Computed values

S at the fcc Cu Σ13(510)[001] STGB, substituting for Cu, 3.07 solute atoms per nm²; PBEsol + Landauer transport (remark: the same calculation in r2SCAN missed its lab check on pure metals' clean boundaries; may not be converged); solute contribution to the specific grain boundary resistance: 0.314 fΩ m²; RA product: 0.425 fΩ m²; mean electron reflectivity: 32.5 %; Landauer conductance per unit area: 0.7641 ×10¹⁵ S/m²
clean W(110), reaction OctPO3H2 → C8H18O3P* + H* (by O-H scission; OctPO3H2 = octylphosphonic acid), 1.48 nm² cell, gas at 10 Pa; transition-state theory on rev-vdW-DF2//r2SCAN+rVV10 (remark: this method missed its lab check on sticking probabilities; crowded by its periodic images); Arrhenius activation energy Ea with the adsorbed state as initial state, T = 250 °C: 0.11 eV; decadic logarithm of the rate coefficient in s⁻¹ for reaction out of the adsorbed state at 250 °C: 12.3; log10 of the reverse rate constant in s⁻¹ at 250 °C: -3.2; base-10 logarithm of the reactive sticking coefficient, 250 °C: 0.0
CHC* on N/Ti-terminated TiN(100), 1.07 nm² cell; rev-vdW-DF2 (remark: not checked against measurements; at best metastable in rev-vdW-DF2); average formation energy per adsorbate at a coverage of 10.2 nm⁻², relative to gas-phase CH₄ and H₂: 4.61 eV
silver in place of an titanium atom in amorphous Ti₄₂Si₈N₅₀, mean over sites; DFT (r2SCAN) (remark: not checked against measurements; a learned potential made the glass; some hops differ from the host atom's; other atoms move most in some hops; sites were chosen for an easy hop of the host's atom); vacancy-hop activation energy relative to Ti self-diffusion (migration barrier difference minus binding energy): -0.58 eV
SiH3(NMe2) adsorbed on β-Si3N4(0001) with 6.0 OH and 6.0 NH per nm², coverage 0.67 per nm², intact; HSE06-D3//r2SCAN+rVV10 (remark: not checked against measurements; the surface is metastable, as it has a lower form); adsorption energy (negative if bound): -0.74 eV
Pt_6 cluster on monolayer MoS₂, unreacted with the surface; rev-vdW-DF2 (remark: the same calculation in r2SCAN+rVV10 missed its lab check); energy of the heaped or upright form less the flat-lying form: -1.11 eV
gaseous ScMe2(OH)⁻, doublet, anion of: hydroxodimethylscandium; ωB97X-D3(BJ); centre-to-ligand Sc–C distance: 2.251 Å; scandium–oxygen distance: 1.926 Å; C-Sc-C bond angle: 108 °; C–Sc–O angle: 113 °
gas-phase reaction Zr(NEt2)4 → Zr(NHEt)(NEt2)3 + C2H4; r2SCAN-D4//PBE0-D3(BJ) (remark: not checked against measurements); ΔH(298 K) of reaction: 75.2 kJ mol⁻¹